Calculations on layered perovskite Rb2NiF4 with r2SCAN meta-GGA yield a maximum on-site magnetic moment of 1.69 μB, a spontaneous magnetization of 0.00 T and an E(lowest non-FM order) − E(FM) of -70 meV per magnetic atom.
With r2SCAN meta-GGA, we obtain for TmNi4Au (F-43m, No. 216) (remark: 4f moments left out; the magnetic order is undecided) a maximum on-site magnetic moment of 0.41 μB, a spontaneous magnetization of 0.19 T, an unsigned degree of spin polarisation at EF of 69 % and an E(lowest non-FM order) − E(FM) of 2 meV per magnetic atom.
With r2SCAN meta-GGA, we obtain for MgMnAu5Zn3 (R3m, No. 160) a maximum on-site magnetic moment of 4.18 μB, a spontaneous magnetization of 0.32 T, an unsigned degree of spin polarisation at EF of 12 % and an E(lowest non-FM order) − E(FM) of 23 meV per magnetic atom.
Calculations on La2GdLuO6 (P2_1/c, No. 14) with r2SCAN meta-GGA (remark: the magnetic order is undecided) yield a maximum on-site magnetic moment of 6.84 μB, a spontaneous magnetization of 0.54 T and an E(lowest non-FM order) − E(FM) of 0.0 meV per magnetic atom.
Calculations on NaZrAsCl (P4/mmm, No. 123) with r2SCAN+rVV10 yield a maximum on-site magnetic moment of 0.29 μB, a spontaneous magnetization of 0.00 T, an unsigned degree of spin polarisation at EF of 0.0 % and an E(lowest non-FM order) − E(FM) of -14 meV per magnetic atom.
With r2SCAN meta-GGA, we obtain for SrRuIr2B2 (Cmmm, No. 65) a maximum on-site magnetic moment of 0.26 μB, a spontaneous magnetization of 0.00 T, an unsigned degree of spin polarisation at EF of 0.0 % and an E(lowest non-FM order) − E(FM) of -3 meV per magnetic atom.
With r2SCAN+rVV10, we obtain for Ba2ThP2 (P-3m1, No. 164) a maximum on-site magnetic moment of 0.11 μB, a spontaneous magnetization of 0.02 T and an unsigned degree of spin polarisation at EF of 36 %.
Calculations on BiUO (P4/nmm, No. 129) with r2SCAN meta-GGA yield a maximum on-site magnetic moment of 2.00 μB, a spontaneous magnetization of 0.00 T, an unsigned degree of spin polarisation at EF of 0.0 % and an E(lowest non-FM order) − E(FM) of -30 meV per magnetic atom.
Calculations on Cu3FeSe4 (P-43m, No. 215) with r2SCAN meta-GGA yield a maximum on-site magnetic moment of 3.09 μB, a spontaneous magnetization of 0.21 T, an unsigned degree of spin polarisation at EF of 94 % and an E(lowest non-FM order) − E(FM) of 35 meV per magnetic atom.
Calculations on Ba2EuAu2 (P-3m1, No. 164) with GGA-PBE yield a maximum on-site magnetic moment of 6.80 μB, a spontaneous magnetization of 0.40 T, an unsigned degree of spin polarisation at EF of 29 % and an E(lowest non-FM order) − E(FM) of 9 meV per magnetic atom.
With r2SCAN meta-GGA, we obtain for Np3Ge5Si2 (Cmmm, No. 65) a maximum on-site magnetic moment of 3.48 μB, a spontaneous magnetization of 0.00 T, an unsigned degree of spin polarisation at EF of 0.0 % and an E(lowest non-FM order) − E(FM) of -84 meV per magnetic atom.
With r2SCAN meta-GGA, we obtain for Mg3NiPd2 (Cmmm) (remark: the magnetic order is undecided) a maximum on-site magnetic moment of 0.33 μB, a spontaneous magnetization of 0.04 T, an unsigned degree of spin polarisation at EF of 7 % and an E(lowest non-FM order) − E(FM) of 1 meV per magnetic atom.
Calculations on YCoNi (Imma) with r2SCAN meta-GGA yield a maximum on-site magnetic moment of 1.56 μB, a spontaneous magnetization of 0.00 T, an unsigned degree of spin polarisation at EF of 0.0 % and an E(lowest non-FM order) − E(FM) of -13 meV per magnetic atom.
With r2SCAN meta-GGA, we obtain for Ru4SiP (Pmn21) (remark: the magnetic order is undecided) a maximum on-site magnetic moment of 0.16 μB, a spontaneous magnetization of 0.05 T, an unsigned degree of spin polarisation at EF of 5 % and an E(lowest non-FM order) − E(FM) of 1 meV per magnetic atom.
Calculations on LiFeP (P4/nmm, No. 129) with r2SCAN meta-GGA yield a maximum on-site magnetic moment of 2.37 μB, a spontaneous magnetization of 0.00 T, an unsigned degree of spin polarisation at EF of 0.0 % and an E(lowest non-FM order) − E(FM) of -168 meV per magnetic atom.
Calculations on perovskite gadolinium scandium oxide with r2SCAN meta-GGA yield a maximum on-site magnetic moment of 6.85 μB, a spontaneous magnetization of 0.00 T and an E(lowest non-FM order) − E(FM) of -2 meV per magnetic atom.